Simulation summary

DFT-PBEsol run on vacancy-compensated Ca-doped Pca2₁ ZrO2, Ca on 3.12% of cation sites and vacancies on 1.56% of O sites, clamped to the polar phase's (001) plane at 0% biaxial strain, in its own lowest orientation, one quasi-random Zr31CaO63 cell (remark: not checked against measurements) finished: energy relative to the polar Pca21 film = 0.0 meV per formula unit
DFT-PBEsol run on HfO2 in the antipolar orthorhombic Pbca structure with a non-compensated O vacancy content of 1.56% (per O site), clamped to the polar phase's (001) plane at -2% biaxial strain, in its own lowest orientation, Hf32O63 cell (remark: not checked against measurements) finished: energy relative to the polar Pca21 film = -45.3 meV per formula unit
DFT-PBEsol run on Al:ZrO2 in the antipolar Pbca phase, 6.25 cation% Al, with compensating V_O on 1.56% of O sites, clamped to the polar phase's (001) plane at +2% biaxial strain, in its own lowest orientation, one quasi-random Zr30Al2O63 cell (remark: not checked against measurements; the polar phase is strongly distorted) finished: energy relative to the polar Pca21 film = 5.5 meV per formula unit
DFT-PBEsol run on tetragonal-phase ZrO2 with space group P42/nmc, clamped to the polar phase's (111) plane at -3% biaxial strain, in its own lowest orientation (remark: the same calculation in r2SCAN+rVV10 missed its lab check; the tetragonal cell is distorted, and is tetragonal only on average) finished: energy relative to the polar Pca21 film = -40.7 meV per formula unit
DFT-r2SCAN run on vacancy-compensated Sc-doped Pca2₁ Hf0.5Zr0.5O2, Sc on 6.25% of cation sites and vacancies on 1.56% of O sites, clamped to the polar phase's (111) plane at +2% biaxial strain, in its own lowest orientation, one quasi-random Hf15Zr15Sc2O63 cell (remark: not checked against measurements) finished: energy relative to the polar Pca21 film = 0.0 meV per formula unit
r2SCAN+rVV10 run on Ce-substituted Pbca HfO2 (antipolar orthorhombic), Ce/(all cations) = 6.25%, clamped to the polar phase's (001) plane at -2% biaxial strain, in its own lowest orientation, one quasi-random Hf30Ce2O64 cell (remark: not checked against measurements) finished: energy relative to the polar Pca21 film = -45.2 meV per formula unit
DFT-r2SCAN run on Hf0.5Zr0.5O2 in space group Pca2₁ (No. 29), clamped to the polar phase's (111) plane at +3% biaxial strain, in its own lowest orientation, one quasi-random Hf16Zr16O64 cell (remark: not checked against measurements) finished: energy relative to the polar Pca21 film = 0.0 meV per formula unit
DFT-r2SCAN run on Ba:HfO2 in the antipolar Pbca phase, 3.12 cation% Ba, with compensating V_O on 1.56% of O sites, clamped to the polar phase's (111) plane at +3% biaxial strain, in its own lowest orientation, one quasi-random Hf31BaO63 cell (remark: not checked against measurements) finished: energy relative to the polar Pca21 film = 3.9 meV per formula unit
DFT (LDA) run on titanium-doped tetragonal-phase HfO2 (P42/nmc), doping level 6.25% of cation sites, clamped to the polar phase's (111) plane at +2% biaxial strain, in its own lowest orientation, one quasi-random Hf30Ti2O64 cell (remark: the same calculation in r2SCAN+rVV10 missed its lab check; the tetragonal cell is distorted, and is tetragonal only on average) finished: energy relative to the polar Pca21 film = 29.8 meV per formula unit
DFT-PBEsol run on magnesium-doped Hf0.5Zr0.5O2, monoclinic P21/c polymorph, 3.12% cation-site substitution, 1.56% of O sites vacant as compensation, clamped to the polar phase's (001) plane at -1% biaxial strain, in its own lowest orientation, one quasi-random Zr16Hf15MgO63 cell (remark: not checked against measurements) finished: energy relative to the polar Pca21 film = -44.1 meV per formula unit
DFT-PBEsol run on cerium-doped tetragonal-phase ZrO2 (P42/nmc), doping level 6.25% of cation sites, clamped to the polar phase's (001) plane at -3% biaxial strain, in its own lowest orientation, one quasi-random Zr30Ce2O64 cell (remark: the same calculation in r2SCAN+rVV10 missed its lab check) finished: energy relative to the polar Pca21 film = -23.9 meV per formula unit
r2SCAN+rVV10 run on monoclinic (P21/c) Hf0.5Zr0.5O2 with La on 6.25% of the cation sites and compensating vacancies on 1.56% of the O sites, clamped to the polar phase's (001) plane at +2% biaxial strain, in its own lowest orientation, one quasi-random Hf15Zr15La2O63 cell (remark: not checked against measurements) finished: energy relative to the polar Pca21 film = -36.2 meV per formula unit